Calculated properties

[PET-MAD-S 1.6 (machine-learned potential)] orthorhombic AgYSi [Pnma], (001) surface, 11.9 Å thick: E_surf = 1.59 J m⁻²
[r2SCAN+rVV10] monoclinic Ni4Ti4Ge3Si [Pm], Au_{Ni} (site 1 of 4), 1 out of 8: density of states within about 0.4 eV of the Fermi energy = 0.536 states/eV per atom